Relaxed structures from a DFT study of SiMe3(NHSiMe3) adsorbed on bare TiN(111), ending in Ti

They can include metastable forms and reference structures, such as a clean host or a free molecule. Learned potentials proposed many of the starting structures, and made any amorphous part.

A slab (C6H19N58O19Si2Ti76, net moment 13.5 μB), relaxed in r2SCAN+rVV10 with the first 76 atoms held:
180
Lattice="13.0203 0 0 -6.5102 11.2759 0 0 0 32" pbc="T T F"
O 1.713 0.198 5
O 6.853 0.791 5
O 11.992 1.385 5
O 4.112 1.978 5
O 9.251 2.572 5
O 1.371 3.165 5
O 6.51 3.759 5
O -1.371 4.352 5
O 3.769 4.946 5
O 8.909 5.539 5
O 1.028 6.133 5
O 6.168 6.726 5
O -1.713 7.319 5
O 3.426 7.913 5
O -4.454 8.506 5
O 0.685 9.1 5
O 5.825 9.693 5
O -2.056 10.287 5
O 3.084 10.88 5
Ti 3.426 0.396 5.95
Ti 8.566 0.989 5.95
Ti 0.685 1.583 5.95
Ti 5.825 2.176 5.95
Ti 10.964 2.769 5.95
Ti 3.084 3.363 5.95
Ti 8.223 3.957 5.95
Ti 0.343 4.55 5.95
Ti 5.482 5.143 5.95
Ti -2.398 5.737 5.95
Ti 2.741 6.33 5.95
Ti 7.881 6.924 5.95
Ti 0 7.517 5.95
Ti 5.14 8.111 5.95
Ti -2.741 8.704 5.95
Ti 2.398 9.298 5.95
Ti -5.482 9.891 5.95
Ti -0.343 10.485 5.95
Ti 4.797 11.078 5.95
N 0 0 7.17
N 5.14 0.594 7.17
N 10.279 1.187 7.17
N 2.398 1.78 7.17
N 7.538 2.374 7.17
N -0.343 2.967 7.17
N 4.797 3.561 7.17
N 9.937 4.154 7.17
N 2.056 4.748 7.17
N 7.195 5.341 7.17
N -0.685 5.935 7.17
N 4.454 6.528 7.17
N -3.426 7.122 7.17
N 1.713 7.715 7.17
N 6.853 8.309 7.17
N -1.028 8.902 7.17
N 4.112 9.495 7.17
N -3.769 10.089 7.17
N 1.371 10.682 7.17
Ti 1.713 0.198 8.389
Ti 6.853 0.791 8.389
Ti 11.992 1.385 8.389
Ti 4.112 1.978 8.389
Ti 9.251 2.572 8.389
Ti 1.371 3.165 8.389
Ti 6.51 3.759 8.389
Ti -1.371 4.352 8.389
Ti 3.769 4.946 8.389
Ti 8.909 5.539 8.389
Ti 1.028 6.133 8.389
Ti 6.168 6.726 8.389
Ti -1.713 7.319 8.389
Ti 3.426 7.913 8.389
Ti -4.454 8.506 8.389
Ti 0.685 9.1 8.389
Ti 5.825 9.693 8.389
Ti -2.056 10.287 8.389
Ti 3.084 10.88 8.389
N 3.424 0.4 9.624
N 8.566 0.988 9.623
N 0.684 1.59 9.628
N 5.822 2.178 9.623
N 10.969 2.775 9.628
N 3.078 3.368 9.632
N 8.227 3.959 9.624
N 0.341 4.555 9.64
N 5.482 5.143 9.624
N -2.391 5.738 9.636
N 2.736 6.327 9.63
N 7.885 6.924 9.625
N -0.002 7.511 9.636
N 5.139 8.111 9.623
N -2.738 8.701 9.626
N 2.396 9.295 9.626
N -5.483 9.892 9.622
N -0.344 10.482 9.626
N 4.797 11.078 9.623
Ti -0.001 0.002 10.856
Ti 5.137 0.594 10.856
Ti 10.279 1.188 10.855
Ti 2.4 1.785 10.867
Ti 7.539 2.375 10.856
Ti -0.339 2.981 10.88
Ti 4.789 3.563 10.868
Ti 9.934 4.162 10.867
Ti 2.047 4.742 10.894
Ti 7.197 5.343 10.858
Ti -0.682 5.934 10.913
Ti 4.453 6.533 10.854
Ti -3.424 7.117 10.868
Ti 1.707 7.72 10.87
Ti 6.852 8.312 10.859
Ti -1.023 8.899 10.869
Ti 4.111 9.497 10.861
Ti -3.773 10.091 10.855
Ti 1.37 10.683 10.862
N 1.712 0.199 12.071
N 6.854 0.792 12.069
N 11.991 1.385 12.064
N 4.11 1.979 12.082
N 9.247 2.572 12.07
N 1.367 3.174 12.111
N 6.507 3.759 12.068
N -1.365 4.357 12.112
N 3.768 4.942 12.078
N 8.906 5.539 12.083
N 1.024 6.131 12.116
N 6.167 6.73 12.067
N -1.711 7.316 12.104
N 3.427 7.918 12.068
N -4.458 8.506 12.072
N 0.685 9.101 12.087
N 5.824 9.694 12.082
N -2.055 10.288 12.065
N 3.084 10.881 12.076
Ti 3.43 0.379 13.188
Ti 8.569 0.992 13.204
Ti 0.671 1.57 13.181
Ti 5.837 2.168 13.193
Ti 10.962 2.751 13.178
Ti 8.208 3.947 13.191
Ti 5.489 5.153 13.189
Ti 2.765 6.344 13.182
Ti 7.869 6.926 13.194
Ti 5.136 8.104 13.201
Ti -2.751 8.72 13.182
Ti 2.408 9.3 13.198
Ti -5.475 9.895 13.205
Ti -0.347 10.498 13.195
Ti 4.8 11.085 13.204
Ti 3.096 3.354 13.255
Ti 0.348 4.55 13.35
Ti -2.424 5.73 13.26
Ti 0.012 7.539 13.268
H 2.563 2.419 15.175
H 3.683 3.906 15.239
H -2.613 4.711 15.154
H -2.833 6.536 15.244
H 0.904 7.357 15.295
H -0.77 8.079 15.34
H -0.24 3.679 15.676
C 3.025 3.211 15.815
N 0.304 4.55 15.779
C -2.474 5.627 15.791
C -0.023 7.478 15.907
Si -0.739 5.84 16.442
H 2.907 6.342 16.398
H 3.708 2.671 16.475
H 9.8 5.49 16.577
H 0.289 8.134 16.723
Si 1.75 4.182 16.77
C 2.571 5.777 17.275
H 0.792 2.179 17.833
H 3.471 5.528 17.845
H 1.964 6.44 17.89
C 1.253 3.1 18.206
C -0.907 5.795 18.307
H -1.396 4.877 18.639
H -1.56 6.628 18.588
H 2.141 2.809 18.773
H 0.553 3.57 18.895
H 0.024 5.908 18.863

A slab (C6H19N58O19Si2Ti76, net moment 13.7 μB), relaxed in r2SCAN+rVV10 with the first 76 atoms held:
180
Lattice="13.0203 0 0 -6.5102 11.2759 0 0 0 32" pbc="T T F"
O 1.713 0.198 5
O 6.853 0.791 5
O 11.992 1.385 5
O 4.112 1.978 5
O 9.251 2.572 5
O 1.371 3.165 5
O 6.51 3.759 5
O -1.371 4.352 5
O 3.769 4.946 5
O 8.909 5.539 5
O 1.028 6.133 5
O 6.168 6.726 5
O -1.713 7.319 5
O 3.426 7.913 5
O -4.454 8.506 5
O 0.685 9.1 5
O 5.825 9.693 5
O -2.056 10.287 5
O 3.084 10.88 5
Ti 3.426 0.396 5.95
Ti 8.566 0.989 5.95
Ti 0.685 1.583 5.95
Ti 5.825 2.176 5.95
Ti 10.964 2.769 5.95
Ti 3.084 3.363 5.95
Ti 8.223 3.957 5.95
Ti 0.343 4.55 5.95
Ti 5.482 5.143 5.95
Ti -2.398 5.737 5.95
Ti 2.741 6.33 5.95
Ti 7.881 6.924 5.95
Ti 0 7.517 5.95
Ti 5.14 8.111 5.95
Ti -2.741 8.704 5.95
Ti 2.398 9.298 5.95
Ti -5.482 9.891 5.95
Ti -0.343 10.485 5.95
Ti 4.797 11.078 5.95
N 0 0 7.17
N 5.14 0.594 7.17
N 10.279 1.187 7.17
N 2.398 1.78 7.17
N 7.538 2.374 7.17
N -0.343 2.967 7.17
N 4.797 3.561 7.17
N 9.937 4.154 7.17
N 2.056 4.748 7.17
N 7.195 5.341 7.17
N -0.685 5.935 7.17
N 4.454 6.528 7.17
N -3.426 7.122 7.17
N 1.713 7.715 7.17
N 6.853 8.309 7.17
N -1.028 8.902 7.17
N 4.112 9.495 7.17
N -3.769 10.089 7.17
N 1.371 10.682 7.17
Ti 1.713 0.198 8.389
Ti 6.853 0.791 8.389
Ti 11.992 1.385 8.389
Ti 4.112 1.978 8.389
Ti 9.251 2.572 8.389
Ti 1.371 3.165 8.389
Ti 6.51 3.759 8.389
Ti -1.371 4.352 8.389
Ti 3.769 4.946 8.389
Ti 8.909 5.539 8.389
Ti 1.028 6.133 8.389
Ti 6.168 6.726 8.389
Ti -1.713 7.319 8.389
Ti 3.426 7.913 8.389
Ti -4.454 8.506 8.389
Ti 0.685 9.1 8.389
Ti 5.825 9.693 8.389
Ti -2.056 10.287 8.389
Ti 3.084 10.88 8.389
N 3.425 0.395 9.625
N 8.571 0.989 9.631
N 0.681 1.576 9.629
N 5.828 2.177 9.625
N 10.963 2.764 9.628
N 3.083 3.363 9.623
N 8.223 3.956 9.624
N 0.342 4.551 9.624
N 5.48 5.147 9.625
N -2.398 5.738 9.623
N 2.744 6.332 9.625
N 7.876 6.931 9.626
N 0.001 7.518 9.623
N 5.138 8.118 9.636
N -2.743 8.707 9.624
N 2.406 9.302 9.631
N -5.488 9.893 9.633
N -0.339 10.487 9.624
N 4.797 11.076 9.64
Ti 5.14 0.595 10.856
Ti 10.281 1.177 10.893
Ti 2.397 1.784 10.856
Ti 7.544 2.371 10.87
Ti -0.342 2.975 10.853
Ti 4.795 3.564 10.857
Ti 9.938 4.157 10.855
Ti 2.056 4.749 10.86
Ti 7.193 5.342 10.854
Ti -0.686 5.935 10.864
Ti 4.456 6.538 10.873
Ti -3.427 7.123 10.856
Ti 1.712 7.717 10.856
Ti 6.849 8.313 10.883
Ti -1.028 8.905 10.857
Ti 4.119 9.503 10.896
Ti -3.779 10.091 10.869
Ti 1.369 10.689 10.867
Ti 6.501 11.273 10.893
N 1.711 0.198 12.083
N 6.852 0.793 12.081
N 11.987 1.373 12.097
N 4.111 1.982 12.066
N 9.252 2.571 12.084
N 1.373 3.172 12.07
N 6.509 3.757 12.07
N -1.37 4.359 12.072
N 3.768 4.948 12.08
N 8.91 5.54 12.062
N 1.025 6.132 12.078
N 6.166 6.73 12.083
N -1.711 7.32 12.074
N 3.429 7.914 12.083
N -4.457 8.509 12.079
N 0.68 9.102 12.066
N 5.822 9.695 12.128
N -2.059 10.287 12.07
N 3.088 10.883 12.113
Ti 3.44 0.408 13.19
Ti 0.688 1.607 13.178
Ti 5.812 2.179 13.194
Ti 10.982 2.785 13.183
Ti 3.087 3.362 13.202
Ti 8.224 3.974 13.189
Ti 0.34 4.541 13.205
Ti 5.492 5.132 13.198
Ti -2.404 5.739 13.201
Ti 2.73 6.331 13.2
Ti 7.892 6.909 13.182
Ti 0.008 7.524 13.203
Ti -2.732 8.695 13.195
Ti 2.379 9.28 13.182
Ti -0.351 10.482 13.191
Ti 8.553 0.994 13.255
Ti 5.133 8.092 13.267
Ti -5.463 9.895 13.257
Ti 4.791 11.07 13.347
H 8.028 0.342 15.213
H 9.048 1.902 15.231
H -5.299 10.923 15.195
H 4.248 8.29 15.345
H -5.07 9.103 15.27
H 5.919 7.57 15.379
H 11.888 0.672 15.73
C 8.604 1.076 15.83
C -5.409 10.009 15.828
N 4.838 11.076 15.82
C 5.169 8.155 15.956
H 7.856 1.549 16.472
H 2.255 9.255 16.461
Si 5.881 9.793 16.495
H -4.65 10.139 16.603
Si 9.896 0.155 16.807
H 4.86 7.49 16.765
C 2.587 9.831 17.332
H 10.828 2.185 17.843
H 1.687 10.078 17.903
H 3.201 9.179 17.953
C 10.376 1.265 18.227
C 6.057 9.851 18.358
H 6.716 9.025 18.643
H 6.543 10.776 18.678
H 9.484 1.555 18.788
H 11.078 0.811 18.925
H 5.13 9.739 18.919

A slab (C6H19N58O19Si2Ti76, net moment 12.2 μB), relaxed in r2SCAN+rVV10 with the first 76 atoms held:
180
Lattice="13.0203 0 0 -6.5102 11.2759 0 0 0 32" pbc="T T F"
O 1.713 0.198 5
O 6.853 0.791 5
O 11.992 1.385 5
O 4.112 1.978 5
O 9.251 2.572 5
O 1.371 3.165 5
O 6.51 3.759 5
O -1.371 4.352 5
O 3.769 4.946 5
O 8.909 5.539 5
O 1.028 6.133 5
O 6.168 6.726 5
O -1.713 7.319 5
O 3.426 7.913 5
O -4.454 8.506 5
O 0.685 9.1 5
O 5.825 9.693 5
O -2.056 10.287 5
O 3.084 10.88 5
Ti 3.426 0.396 5.95
Ti 8.566 0.989 5.95
Ti 0.685 1.583 5.95
Ti 5.825 2.176 5.95
Ti 10.964 2.769 5.95
Ti 3.084 3.363 5.95
Ti 8.223 3.957 5.95
Ti 0.343 4.55 5.95
Ti 5.482 5.143 5.95
Ti -2.398 5.737 5.95
Ti 2.741 6.33 5.95
Ti 7.881 6.924 5.95
Ti 0 7.517 5.95
Ti 5.14 8.111 5.95
Ti -2.741 8.704 5.95
Ti 2.398 9.298 5.95
Ti -5.482 9.891 5.95
Ti -0.343 10.485 5.95
Ti 4.797 11.078 5.95
N 0 0 7.17
N 5.14 0.594 7.17
N 10.279 1.187 7.17
N 2.398 1.78 7.17
N 7.538 2.374 7.17
N -0.343 2.967 7.17
N 4.797 3.561 7.17
N 9.937 4.154 7.17
N 2.056 4.748 7.17
N 7.195 5.341 7.17
N -0.685 5.935 7.17
N 4.454 6.528 7.17
N -3.426 7.122 7.17
N 1.713 7.715 7.17
N 6.853 8.309 7.17
N -1.028 8.902 7.17
N 4.112 9.495 7.17
N -3.769 10.089 7.17
N 1.371 10.682 7.17
Ti 1.713 0.198 8.389
Ti 6.853 0.791 8.389
Ti 11.992 1.385 8.389
Ti 4.112 1.978 8.389
Ti 9.251 2.572 8.389
Ti 1.371 3.165 8.389
Ti 6.51 3.759 8.389
Ti -1.371 4.352 8.389
Ti 3.769 4.946 8.389
Ti 8.909 5.539 8.389
Ti 1.028 6.133 8.389
Ti 6.168 6.726 8.389
Ti -1.713 7.319 8.389
Ti 3.426 7.913 8.389
Ti -4.454 8.506 8.389
Ti 0.685 9.1 8.389
Ti 5.825 9.693 8.389
Ti -2.056 10.287 8.389
Ti 3.084 10.88 8.389
N 3.427 0.395 9.629
N 8.569 0.994 9.626
N 0.685 1.583 9.629
N 5.825 2.176 9.628
N 10.966 2.772 9.629
N 3.085 3.361 9.628
N 8.223 3.959 9.628
N 0.343 4.552 9.629
N 5.482 5.144 9.628
N -2.398 5.739 9.629
N 2.744 6.327 9.627
N 7.879 6.925 9.628
N 0 7.519 9.626
N 5.138 8.111 9.629
N -2.747 8.705 9.626
N 2.398 9.298 9.627
N -5.485 9.892 9.629
N -0.342 10.485 9.626
N 4.795 11.078 9.629
Ti -0.002 0.005 10.869
Ti 5.14 0.594 10.868
Ti 10.28 1.192 10.868
Ti 2.396 1.78 10.869
Ti 7.54 2.377 10.867
Ti -0.34 2.969 10.868
Ti 4.797 3.563 10.868
Ti 9.935 4.157 10.868
Ti 2.058 4.747 10.868
Ti 7.194 5.344 10.867
Ti -0.685 5.937 10.867
Ti 4.455 6.527 10.868
Ti -3.431 7.126 10.868
Ti 1.718 7.711 10.855
Ti 6.852 8.309 10.869
Ti -1.037 8.903 10.852
Ti 4.108 9.498 10.87
Ti -3.773 10.091 10.869
Ti 1.374 10.691 10.855
N 1.714 0.2 12.09
N 6.86 0.795 12.078
N 11.991 1.385 12.09
N 4.112 1.976 12.086
N 9.252 2.576 12.083
N 1.369 3.166 12.09
N 6.508 3.758 12.087
N -1.37 4.355 12.086
N 3.77 4.944 12.083
N 8.91 5.54 12.087
N 1.035 6.132 12.078
N 6.165 6.729 12.089
N -1.72 7.326 12.076
N 3.422 7.907 12.081
N -4.459 8.508 12.086
N 0.685 9.101 12.065
N 5.821 9.695 12.087
N -2.06 10.282 12.078
N 3.079 10.887 12.081
Ti 3.437 0.385 13.213
Ti 8.571 0.996 13.198
Ti 0.685 1.582 13.214
Ti 5.833 2.163 13.21
Ti 10.966 2.772 13.21
Ti 3.086 3.361 13.21
Ti 8.223 3.956 13.211
Ti 0.348 4.564 13.211
Ti 5.483 5.143 13.212
Ti -2.391 5.748 13.208
Ti 2.745 6.323 13.199
Ti 7.883 6.922 13.213
Ti 0.001 7.523 13.199
Ti 5.125 8.112 13.211
Ti -2.744 8.704 13.201
Ti 2.389 9.296 13.211
Ti -5.485 9.893 13.211
Ti -0.337 10.477 13.198
Ti 4.783 11.075 13.212
H -0.465 8.972 14.629
H 1.344 8.2 14.696
H 1.118 10.119 14.724
C 0.65 9.089 15.013
H 4.272 0.227 16.316
H -4.206 8.936 16.321
Si 0.447 9.019 16.914
H -1.507 7.791 16.99
H 7.012 0.217 17.056
H 1.19 6.668 17.065
H 2.566 7.767 17.16
N -1.208 8.725 17.25
C 4.081 0.163 17.393
C -4.094 8.867 17.409
H 2.076 10.78 17.405
C 1.531 7.62 17.482
H 3.123 0.653 17.588
C 1 10.667 17.569
H -4.138 7.808 17.677
H 4.854 0.741 17.902
H -4.959 9.359 17.86
Si -2.498 9.661 17.962
H 1.52 7.534 18.571
H 0.813 10.765 18.64
C -2.385 9.621 19.829
H -2.458 8.599 20.207
H -1.435 10.035 20.176
H -3.186 10.206 20.287

A slab (C6H19N58O19Si2Ti76, net moment 5.5 μB), relaxed in r2SCAN+rVV10 with the first 76 atoms held:
180
Lattice="13.0203 0 0 -6.5102 11.2759 0 0 0 32" pbc="T T F"
O 1.713 0.198 5
O 6.853 0.791 5
O 11.992 1.385 5
O 4.112 1.978 5
O 9.251 2.572 5
O 1.371 3.165 5
O 6.51 3.759 5
O -1.371 4.352 5
O 3.769 4.946 5
O 8.909 5.539 5
O 1.028 6.133 5
O 6.168 6.726 5
O -1.713 7.319 5
O 3.426 7.913 5
O -4.454 8.506 5
O 0.685 9.1 5
O 5.825 9.693 5
O -2.056 10.287 5
O 3.084 10.88 5
Ti 3.426 0.396 5.95
Ti 8.566 0.989 5.95
Ti 0.685 1.583 5.95
Ti 5.825 2.176 5.95
Ti 10.964 2.769 5.95
Ti 3.084 3.363 5.95
Ti 8.223 3.957 5.95
Ti 0.343 4.55 5.95
Ti 5.482 5.143 5.95
Ti -2.398 5.737 5.95
Ti 2.741 6.33 5.95
Ti 7.881 6.924 5.95
Ti 0 7.517 5.95
Ti 5.14 8.111 5.95
Ti -2.741 8.704 5.95
Ti 2.398 9.298 5.95
Ti -5.482 9.891 5.95
Ti -0.343 10.485 5.95
Ti 4.797 11.078 5.95
N 0 0 7.17
N 5.14 0.594 7.17
N 10.279 1.187 7.17
N 2.398 1.78 7.17
N 7.538 2.374 7.17
N -0.343 2.967 7.17
N 4.797 3.561 7.17
N 9.937 4.154 7.17
N 2.056 4.748 7.17
N 7.195 5.341 7.17
N -0.685 5.935 7.17
N 4.454 6.528 7.17
N -3.426 7.122 7.17
N 1.713 7.715 7.17
N 6.853 8.309 7.17
N -1.028 8.902 7.17
N 4.112 9.495 7.17
N -3.769 10.089 7.17
N 1.371 10.682 7.17
Ti 1.713 0.198 8.389
Ti 6.853 0.791 8.389
Ti 11.992 1.385 8.389
Ti 4.112 1.978 8.389
Ti 9.251 2.572 8.389
Ti 1.371 3.165 8.389
Ti 6.51 3.759 8.389
Ti -1.371 4.352 8.389
Ti 3.769 4.946 8.389
Ti 8.909 5.539 8.389
Ti 1.028 6.133 8.389
Ti 6.168 6.726 8.389
Ti -1.713 7.319 8.389
Ti 3.426 7.913 8.389
Ti -4.454 8.506 8.389
Ti 0.685 9.1 8.389
Ti 5.825 9.693 8.389
Ti -2.056 10.287 8.389
Ti 3.084 10.88 8.389
N 3.43 0.396 9.642
N 8.551 0.988 9.625
N 0.687 1.582 9.632
N 5.819 2.169 9.634
N 10.954 2.773 9.623
N 3.088 3.348 9.633
N 8.223 3.967 9.617
N 0.348 4.543 9.626
N 5.486 5.141 9.626
N -2.393 5.743 9.628
N 2.749 6.318 9.618
N 7.887 6.938 9.624
N 0.006 7.517 9.629
N 5.144 8.112 9.617
N -2.735 8.716 9.63
N 2.39 9.294 9.623
N -5.487 9.9 9.622
N -0.346 10.484 9.633
N 4.791 11.084 9.625
Ti 4.107 9.493 10.85
Ti 13.01 0.01 10.869
Ti 5.131 0.599 10.894
Ti 10.251 1.196 10.851
Ti 2.401 1.759 10.889
Ti 7.54 2.395 10.852
Ti -0.367 2.973 10.857
Ti 4.802 3.555 10.857
Ti 9.929 4.172 10.86
Ti 2.067 4.739 10.86
Ti 7.209 5.367 10.853
Ti -0.669 5.928 10.852
Ti 4.462 6.533 10.854
Ti -3.416 7.141 10.868
Ti 1.735 7.691 10.855
Ti 6.847 8.327 10.862
Ti -1.018 8.898 10.871
Ti -3.785 10.093 10.868
Ti 1.367 10.679 10.86
N 6.842 0.79 12.033
N 1.377 3.149 12.03
N 3.458 7.906 12.033
N 1.709 0.204 12.106
N 11.957 1.392 12.068
N 4.116 1.965 12.121
N 9.204 2.563 12.063
N 6.512 3.775 12.067
N -1.362 4.357 12.094
N 3.777 4.93 12.083
N 8.933 5.592 12.066
N 1.055 6.079 12.067
N 6.177 6.735 12.079
N -1.706 7.332 12.095
N -4.441 8.522 12.094
N 0.69 9.081 12.08
N 5.778 9.704 12.066
N -2.047 10.29 12.052
N 3.061 10.886 12.088
Ti 8.228 3.98 13.14
Ti 10.927 2.769 13.151
Ti 5.487 5.15 13.181
Ti -2.373 5.749 13.188
Ti 2.755 6.317 13.158
Ti 7.9 6.946 13.197
Ti 0.019 7.468 13.159
Ti 5.128 8.11 13.184
Ti 2.408 9.27 13.153
Ti -5.502 9.903 13.151
Ti 4.761 11.087 13.182
Ti 3.436 0.322 13.309
Ti 8.428 0.989 13.294
Ti 0.653 1.63 13.258
Ti 5.893 2.166 13.283
Ti 3.049 3.339 13.309
Ti 0.415 4.458 13.285
Ti -2.688 8.822 13.308
Ti -0.314 10.442 13.436
H 7.587 2.623 14.13
H -0.571 2.884 14.109
H 2.165 4.9 14.144
H -0.85 8.717 14.149
H 1.498 10.488 14.147
H -4.023 10.125 14.163
C 6.754 0.857 14.751
C 1.478 2.92 14.768
C -2.054 10.36 14.777
N 4.077 1.873 15.089
H 4.619 2.767 15.144
H 0.827 3.623 15.341
H 7.582 0.964 15.473
H -2.394 9.585 15.487
Si 5.197 0.507 15.602
Si 2.573 2.246 16.049
H -4.465 11.087 16.343
C 1.932 0.726 16.926
H 3.495 4.405 16.873
H 0.858 0.876 17.077
C 3.061 3.513 17.333
C 5.396 0.439 17.452
H -0.32 10.997 17.673
H 5.704 1.41 17.847
H 2.39 0.585 17.907
H 2.176 3.832 17.891
H 4.495 0.116 17.972
H 3.774 3.107 18.054

A slab (C6H19N58O19Si2Ti76, net moment 10.1 μB), relaxed in rev-vdW-DF2 with the first 76 atoms held:
180
Lattice="13.0385 0 0 -6.5193 11.2917 0 0 0 32.0448" pbc="T T F"
O 1.715 0.198 5.007
O 6.863 0.792 5.007
O 12.009 1.387 5.007
O 4.118 1.981 5.007
O 9.264 2.576 5.007
O 1.373 3.169 5.007
O 6.519 3.764 5.007
O -1.373 4.358 5.007
O 3.774 4.953 5.007
O 8.921 5.547 5.007
O 1.029 6.142 5.007
O 6.177 6.735 5.007
O -1.715 7.329 5.007
O 3.431 7.924 5.007
O -4.46 8.518 5.007
O 0.686 9.113 5.007
O 5.833 9.707 5.007
O -2.059 10.301 5.007
O 3.088 10.895 5.007
Ti 3.431 0.397 5.958
Ti 8.578 0.99 5.958
Ti 0.686 1.585 5.958
Ti 5.833 2.179 5.958
Ti 10.979 2.773 5.958
Ti 3.088 3.368 5.958
Ti 8.234 3.962 5.958
Ti 0.344 4.556 5.958
Ti 5.49 5.15 5.958
Ti -2.401 5.745 5.958
Ti 2.745 6.339 5.958
Ti 7.892 6.934 5.958
Ti 0 7.527 5.958
Ti 5.147 8.122 5.958
Ti -2.745 8.716 5.958
Ti 2.401 9.311 5.958
Ti -5.49 9.905 5.958
Ti -0.344 10.5 5.958
Ti 4.804 11.094 5.958
N 0 0 7.18
N 5.147 0.595 7.18
N 10.293 1.189 7.18
N 2.401 1.782 7.18
N 7.549 2.377 7.18
N -0.344 2.971 7.18
N 4.804 3.566 7.18
N 9.951 4.16 7.18
N 2.059 4.755 7.18
N 7.205 5.348 7.18
N -0.686 5.943 7.18
N 4.46 6.537 7.18
N -3.431 7.132 7.18
N 1.715 7.726 7.18
N 6.863 8.321 7.18
N -1.029 8.915 7.18
N 4.118 9.508 7.18
N -3.774 10.103 7.18
N 1.373 10.697 7.18
Ti 1.715 0.198 8.401
Ti 6.863 0.792 8.401
Ti 12.009 1.387 8.401
Ti 4.118 1.981 8.401
Ti 9.264 2.576 8.401
Ti 1.373 3.169 8.401
Ti 6.519 3.764 8.401
Ti -1.373 4.358 8.401
Ti 3.774 4.953 8.401
Ti 8.921 5.547 8.401
Ti 1.029 6.142 8.401
Ti 6.177 6.735 8.401
Ti -1.715 7.329 8.401
Ti 3.431 7.924 8.401
Ti -4.46 8.518 8.401
Ti 0.686 9.113 8.401
Ti 5.833 9.707 8.401
Ti -2.059 10.301 8.401
Ti 3.088 10.895 8.401
N 3.428 0.401 9.636
N 8.578 0.989 9.634
N 0.684 1.593 9.639
N 5.831 2.182 9.633
N 10.984 2.779 9.639
N 3.082 3.374 9.642
N 8.24 3.964 9.635
N 5.49 5.15 9.635
N -2.393 5.746 9.646
N 2.739 6.336 9.642
N 7.896 6.935 9.635
N -0.002 7.521 9.646
N 5.145 8.123 9.634
N -2.742 8.714 9.636
N 2.399 9.307 9.637
N -5.491 9.906 9.633
N -0.345 10.497 9.636
N 4.803 11.094 9.634
N 0.342 4.563 9.652
Ti -0.001 0.003 10.868
Ti 5.144 0.597 10.868
Ti 10.294 1.189 10.868
Ti 2.402 1.789 10.88
Ti 7.55 2.377 10.867
Ti -0.339 2.986 10.893
Ti 4.797 3.567 10.879
Ti 9.951 4.168 10.88
Ti 2.049 4.75 10.908
Ti 7.209 5.351 10.869
Ti -0.683 5.942 10.927
Ti 4.46 6.541 10.866
Ti -3.428 7.128 10.879
Ti 1.709 7.727 10.883
Ti 6.862 8.323 10.871
Ti -1.026 8.911 10.881
Ti 4.117 9.509 10.873
Ti -3.778 10.106 10.866
Ti 1.371 10.696 10.873
N 1.715 0.198 12.094
N 6.864 0.794 12.094
N 12.007 1.385 12.091
N 4.116 1.982 12.11
N 9.26 2.574 12.093
N 1.369 3.178 12.144
N 6.517 3.764 12.091
N -1.365 4.364 12.147
N 3.776 4.95 12.101
N 8.917 5.547 12.11
N 1.024 6.141 12.149
N 6.175 6.739 12.093
N -1.714 7.328 12.133
N 3.432 7.928 12.094
N -4.465 8.521 12.094
N 0.686 9.115 12.112
N 5.832 9.708 12.104
N -2.059 10.303 12.089
N 3.089 10.897 12.1
Ti 3.435 0.382 13.195
Ti 8.58 0.991 13.21
Ti 0.67 1.568 13.189
Ti 5.847 2.172 13.199
Ti 10.975 2.753 13.188
Ti 8.221 3.95 13.196
Ti 5.498 5.158 13.196
Ti 2.771 6.35 13.192
Ti 7.878 6.941 13.199
Ti 5.145 8.12 13.211
Ti -2.758 8.733 13.188
Ti 2.412 9.317 13.204
Ti -5.488 9.907 13.21
Ti -0.346 10.514 13.201
Ti 4.805 11.096 13.213
Ti 3.105 3.363 13.254
Ti -2.432 5.743 13.257
Ti 0.01 7.556 13.268
Ti 0.353 4.558 13.351
H 2.53 2.387 15.119
H -2.62 4.712 15.126
H 3.745 3.817 15.24
H -2.846 6.553 15.235
H 0.922 7.37 15.252
H -0.771 8.1 15.304
H -0.24 3.671 15.664
C 3.021 3.153 15.792
N 0.312 4.549 15.761
C -2.475 5.632 15.776
C -0.014 7.492 15.874
H 2.953 6.337 16.327
Si -0.734 5.855 16.429
H 3.659 2.552 16.461
H 9.815 5.481 16.57
Si 1.777 4.176 16.748
H 0.308 8.157 16.69
C 2.627 5.776 17.222
H 3.542 5.524 17.782
H 2.029 6.451 17.849
H 0.787 2.203 17.88
C 1.28 3.127 18.224
C -0.885 5.83 18.307
H -1.555 6.661 18.584
H -1.355 4.9 18.662
H 2.183 2.827 18.778
H 0.605 3.631 18.925
H 0.058 5.972 18.851
